Calculated properties

At the r²SCAN + Landauer transport level, Co at the Σ13 (431)[-111] symmetric tilt grain boundary in fcc Cu (substituting for Cu, 1.02 solute atoms per nm²) (remark: this method missed its lab check on pure metals' clean boundaries; the functionals differ widely on the added resistance; what a magnetic solute adds depends strongly on the functional; may not be converged) shows an additional specific resistance due to the solute of 0.020 fΩ m², a specific resistance (resistance × area) of 0.162 fΩ m², a mean reflection coefficient for electrons of 15.8 % and a Landauer conductance per unit cross-sectional area of 0.9742 ×10¹⁵ S/m².
According to optB88-vdW//r²SCAN+rVV10, the reaction Si-H* + Mo(cht)(CO)3 → Si-Mo(CO)3(cht·H)* (Mo(cht)(CO)3 = tricarbonyl(cycloheptatriene)molybdenum) on Si(100)-(2×1):H with one H per dimer atom (1.18 nm² cell) (remark: r2SCAN+rVV10 missed its lab check on barriers) has an activation energy from the adsorbed state of 1.10 eV and a transition-state level, with the zero of energy at the separated reactants of 0.39 eV.